First-principles data

Crystal; Case; Theory; Remark; Absolute indium-115 quadrupolar coupling C_Q averaged over all indium atoms [MHz]; Mean absolute ¹¹⁵In quadrupolar coupling constant C_Q over the 16 sites coordinated by 5 O atoms [MHz]; Mean absolute ¹¹⁵In quadrupolar coupling constant C_Q over the 8 sites coordinated by 6 O atoms [MHz]
low-density non-crystalline InGaZnO4 (mass density 5.24 g/cm³); 24 In atoms, defect-free, melt-quenched sample 6; HSE06 on r2SCAN geometries; "such values missed their lab check, which had only other elements; a learned potential made the glass"; 230; 252; 188